At the DFT (PBEsol) level, a vacancy–N defect pair (Vac_Al–N_i) in cubic AuAl2 [Fm-3m] (remark: not checked against measurements; a lower pair with a displaced host atom isn't counted; only metastable, as the same atoms are lower as a pair) shows a formation energy relative to the most stable N site in the extreme Au-rich limit, where a native defect has zero formation energy of 0.69 eV, a formation energy relative to the most stable N site in the extreme Al-rich limit, where a native defect has zero formation energy of 2.65 eV and a formation energy relative to the most stable N site, at the midpoint of the chemical potential range of 1.34 eV. At the r2SCAN meta-GGA level, a vacancy–N defect pair (Vac_Al–N_i) in monoclinic AuAl [P2_1/m] (vacancy on the 2e Al site whose nearest neighbor is Au at 2.61 Å, cell with β = 92°) (remark: not checked against measurements; a lower pair with a displaced host atom isn't counted; a host atom left its site as it relaxed; may depend on the cell's size; only metastable, as the same atoms are lower as a pair) shows a formation energy relative to the most stable N site in the extreme Au-rich limit, where a native defect has zero formation energy of 1.08 eV, a formation energy relative to the most stable N site in the extreme Al-rich limit, where a native defect has zero formation energy of 3.01 eV and a formation energy relative to the most stable N site, at the midpoint of the chemical potential range of 2.05 eV. According to RPBE, the N interstitial in trigonal Pt2Al3 [P-3m1] (having pushed one Pt off its site) (remark: not checked against measurements; a lower pair with a displaced host atom isn't counted) has a formation energy relative to the most stable N site in the extreme Pt-rich limit, where a native defect has zero formation energy of 0.00 eV, a formation energy relative to the most stable N site in the extreme Al-rich limit, where a native defect has zero formation energy of 1.80 eV and a formation energy relative to the most stable N site, at the midpoint of the chemical potential range of 0.63 eV. At the RPBE level, a vacancy–N defect pair (Vac_Zr–N_i) in cubic Al3Zr [Pm-3m] (remark: not checked against measurements) shows a formation energy relative to the most stable N site in the extreme Al-rich limit, where a native defect has zero formation energy of 0.00 eV, a formation energy relative to the most stable N site in the extreme Zr-rich limit, where a native defect has zero formation energy of 0.95 eV and a formation energy relative to the most stable N site, at the midpoint of the chemical potential range of 0.22 eV.